First-principles data

Within r2SCAN meta-GGA, BaPdWO₆ (P312, no. 149) (at 600 K) is found to have an a-axis κph within one 100 nm crystallite of 2.0 W/m·K, a b-axis lattice thermal conductivity of a single 100 nm grain of 2.0 W/m·K and a c-axis lattice thermal conductivity of a single 100 nm grain of 1.2 W/m·K.

MnO2 (P42/m) (at 600 K) was studied in r2SCAN+U, where its upper cut-off frequency enclosing 50% of the integrated spectral thermal conductivity κ(ω) for 100 nm grains equals 157 cm-1 and its upper cut-off frequency enclosing 90% of the integrated spectral thermal conductivity κ(ω) for 100 nm grains equals 336 cm-1.

Within r2SCAN meta-GGA, NaLa2RuO6 (P21/c) (at 600 K) is found to have an ω at 50% κph accumulation of 47 cm-1 and an ω at 90% κph accumulation of 153 cm-1.

Conduction electrons in RbAuF₄ (I4/mcm, no. 140) was studied in r2SCAN+SOC (remark: The electrons are so heavy that they may hop rather than move in bands, which the calculation assumes), where its Seebeck coefficient at 600 K and a carrier concentration of 1e+18 cm⁻³ equals -788 μV/K, its Seebeck coefficient at 600 K and a carrier concentration of 1e+19 cm⁻³ equals -590 μV/K, its Seebeck coefficient at 600 K and a carrier concentration of 1e+20 cm⁻³ equals -391 μV/K and its Seebeck coefficient at 600 K and a carrier concentration of 1e+21 cm⁻³ equals -192 μV/K.